Task: estimate the r2SCAN+rVV10 result for a C atom (in C4H12N2Sn, which has no bond to the surface; bonded to 3 H and N; one of 4 alike) of reacted Sn(NMe2)4 (split into C4H12N2Sn (with no bond to the surface), C2H6N (on Si) and C3H9N (with CH3 from the slab, with no bond to the surface)) on α-cristobalite SiO2(101) with 2.4 OSiMe3 and 2.4 OH per nm² (coverage 0.61 per nm²) (remark: one of several forms of this termination; other products may be lower).
Answer: distance from C to its nearest bonded H neighbour 1.09 Å, largest bonded C–H distance 1.11 Å, internuclear distance of the carbon-nitrogen bond 1.44 Å and z coordinate relative to the highest non-hydrogen atom of the slab without adsorbate 2.2 Å